{"compound": "bare zinc-blende ZnS(110)", "system": "surface S atom (bonded to 3 O of the adsorbate; 1.1 Å above the adsorbate-free surface's top heavy atom) beside reacted O3 (split into 3 × O (on S and Zn)), coverage 0.82 × 10¹⁴ cm⁻²", "method": "r²SCAN on r²SCAN+rVV10 geometries", "remark": "other products may be lower", "ground-state Bader charge of S [e]": 2.47, "Bader charge of S with the core hole (hole charge included) [e]": 1.97}